Ir6GeAs in R-3m
functional: PW91
remark: doubtful: it includes the strain energy of another functional's geometry
heat of formation: 0.34 eV per atom

Sc4AlN5 in I4/mmm
functional: r²SCAN
lowest optical phonon frequency at Γ (imaginary shown as negative): -113.2 cm-1

TiSiC2 in Cm, #8
functional: LDA
remark: doubtful
CBM effective mass: 1.50 mₑ

ordered Na0.5Li0.5TaO3 in R3, #146
functional: PBEsol
lowest optical phonon frequency at Γ (imaginary shown as negative): 123.7 cm-1
⟨ε_∞⟩: 5.115
orientationally averaged refractive index in the long-wavelength limit: 2.262
linear birefringence (e-ray index minus o-ray index): 0.011

Sb4GaVO10 in Cm, -2.4% biaxial strain in the (001) plane, other dimensions held
functional: PBE
remark: doubtful
CBM effective mass: 3.59 mₑ

Ge3C in P3m1
functional: optB88-vdW
average volume per atom: 19.7 Å³/atom

ordered Ba0.5Sr0.5NbO3 in P4/mmm, #123, +2.25% shear strain between [110] and [001]
functional: r²SCAN
density of states within about 0.2 eV of the Fermi energy: 0.256 states/eV per atom
E_strain: 1.675 meV per atom
shearing stress: 1.731 GPa

tungsten chromium nitride (WCrN2) in P3m1, #156, on the lattice of WMoN2
functional: LDA (VWN)
net magnetic moment μ: 0.45 μ_B/atom